Simulation summary

The (001) face of cubic manganese(II) sulfide (MnS) [Fm-3m, cubic] (t_film = 14.9 Å) was studied in LDA (VWN) (remark: not the ground state), where its density of states within about 0.2 eV of the Fermi level equals 0.654 states/eV per atom, its spin polarisation near the Fermi level equals -28.31 % and its largest spin moment on one atom equals 3.877 μB.
ZrCuSiAs [P4/nmm] was studied in optB86b-vdW, where its density of states within about 0.2 eV of the Fermi level equals 0.183 states/eV per atom.
Within PBE, the (001) surface of NiO [Fm-3m] (4.1 Å film) (remark: not the ground state; doubtful) is found to have a density of states within about 0.2 eV of the Fermi level of 0.405 states/eV per atom and a spin polarisation near the Fermi level of -23.51 %.
The (010) surface of FeB-type HfSi [Pnma] (5.6 Å film) was studied in PBE, where its density of states within about 0.2 eV of the Fermi level equals 0.361 states/eV per atom.
B20 nickel monosilicide was studied in r²SCAN+rVV10, where its density of states within about 0.2 eV of the Fermi level equals 0.312 states/eV per atom.
Within MS2, tetragonal Cu2BaAs2 [I4/mmm, tetragonal] is found to have a density of states within about 0.2 eV of the Fermi level of 0.461 states/eV per atom.
Within r2SCAN, cubic AlNiCoRu [F-43m, cubic] is found to have a density of states within about 0.2 eV of the Fermi level of 0.701 states/eV per atom, a mean Fermi velocity of 2.501 10⁵ m/s, a spin polarisation near the Fermi level of -38.76 % and a largest spin moment on one atom of 1.531 μB.
The (11-20) face of trigonal Ge3C [P3m1, trigonal] (t_film = 5.4 Å) was studied in PBEsol, where its density of states within about 0.2 eV of the Fermi level equals 0.582 states/eV per atom.
The (10-10) face of Fe2P-type Pt2Ge (t_film = 17.8 Å) was studied in PBE, where its density of states within about 0.2 eV of the Fermi level equals 0.277 states/eV per atom.
Within PBEsol, the (001) face of orthorhombic NbTa2Si6 [C222, orthorhombic] (t_film = 19.8 Å) is found to have a density of states within about 0.2 eV of the Fermi level of 0.572 states/eV per atom.
The (110) face of CsCl-type rhodium aluminide (t_film = 8.5 Å) was studied in PBE, where its density of states within about 0.2 eV of the Fermi level equals 0.419 states/eV per atom.
Within PBEsol, a (110) film of Au (about 9 Å thick) is found to have a density of states within about 0.2 eV of the Fermi level of 0.322 states/eV per atom.
monoclinic SnZrS2Se2 [P2/m, monoclinic] was studied in LDA (remark: doubtful), where its density of states within about 0.2 eV of the Fermi level equals 0.182 states/eV per atom.
orthorhombic NbTa2P3 [Amm2, orthorhombic] was studied in r2SCAN, where its density of states within about 0.2 eV of the Fermi level equals 0.148 states/eV per atom.
The (100) face of rutile vanadium dioxide (t_film = 6.9 Å) was studied in PBEsol (remark: doubtful), where its density of states within about 0.2 eV of the Fermi level equals 0.874 states/eV per atom.
Within PBE, the (111) face of face-centered cubic platinum (t_film = 15.9 Å) is found to have a density of states within about 0.2 eV of the Fermi level of 1.868 states/eV per atom.
Within r2SCAN, the (100) surface of HfPtGe2 [Pmn21] (5.8 Å film) (remark: doubtful) is found to have a density of states within about 0.2 eV of the Fermi level of 0.283 states/eV per atom.
Within r2SCAN, the (010) face of monoclinic CrTi3CN3 [Cm, monoclinic] (t_film = 4.5 Å) is found to have a density of states within about 0.2 eV of the Fermi level of 0.434 states/eV per atom, a spin polarisation near the Fermi level of 20.20 % and a largest spin moment on one atom of 1.905 μB.
Within PBE, a (100) surface slab of FeMnGe4 (thickness ≈ 9 Å, Pb substituted for the outermost Ge) is found to have a density of states within about 0.2 eV of the Fermi level of 0.764 states/eV per atom, a spin polarisation near the Fermi level of -27.65 % and a largest spin moment on one atom of 2.610 μB.
The (110) face of cubic TiMo [Pm-3m, cubic] (t_film = 6.6 Å) was studied in WC, where its density of states within about 0.2 eV of the Fermi level equals 1.313 states/eV per atom.
The (111) surface of TiAg3 [Pm-3m] (7.1 Å film) was studied in LDA, where its density of states within about 0.2 eV of the Fermi level equals 1.324 states/eV per atom, its spin polarisation near the Fermi level equals 55.14 % and its largest spin moment on one atom equals 1.487 μB.
A sheet of Zr2Se3Te [Cm] (1 layer) was studied in PBE (remark: doubtful), where its density of states within about 0.2 eV of the Fermi level equals 0.136 states/eV per atom.
A (001) surface slab of titanium disilicide (TiSi2) (thickness ≈ 9 Å, Hf substituted for the outermost Ti) was studied in PW91, where its density of states within about 0.2 eV of the Fermi level equals 0.591 states/eV per atom.
Within PBE+SOC, the (111) face of cubic ZnAg3 [Pm-3m, cubic] (t_film = 4.6 Å) is found to have a density of states within about 0.2 eV of the Fermi level of 0.342 states/eV per atom.
Within PBE, PdPtSbSn [P3m1] is found to have a density of states within about 0.2 eV of the Fermi level of 0.431 states/eV per atom and a mean Fermi velocity of 7.170 10⁵ m/s.
The (10-10) face of hexagonal YLa [P63/mmc, hexagonal] (t_film = 6.4 Å) was studied in PBE, where its density of states within about 0.2 eV of the Fermi level equals 1.714 states/eV per atom.
The (100) face of orthorhombic IrTiSi2 [Pmn21, orthorhombic] (t_film = 5.9 Å) was studied in PBE, where its density of states within about 0.2 eV of the Fermi level equals 0.624 states/eV per atom.
The (100) face of orthorhombic PdPtGeSi [Pmn21, orthorhombic] (t_film = 5.4 Å) was studied in PBEsol, where its density of states within about 0.2 eV of the Fermi level equals 0.436 states/eV per atom.
The (111) face of cubic palladium (Pd) [Fm-3m, cubic] (t_film = 13.4 Å) was studied in PBE, where its density of states within about 0.2 eV of the Fermi level equals 2.330 states/eV per atom.
The (001) surface of Nb5Sb4 [I4/m] (5.4 Å film) was studied in PBE, where its density of states within about 0.2 eV of the Fermi level equals 0.757 states/eV per atom.
The (10-10) face of hexagonal Al5Nb [P6322, hexagonal] (t_film = 13.0 Å) was studied in PBE, where its density of states within about 0.2 eV of the Fermi level equals 0.476 states/eV per atom.
The (10-10) face of trigonal MoTiN2 [P-3m1, trigonal] (t_film = 4.9 Å) was studied in r²SCAN+SOC, where its density of states within about 0.2 eV of the Fermi level equals 0.468 states/eV per atom.